Computed values

Task: estimate the PBEsol result for Al7BN8 [No. 6].
Answer: mean distance from the B site to its 4 nearest neighbours 1.690 Å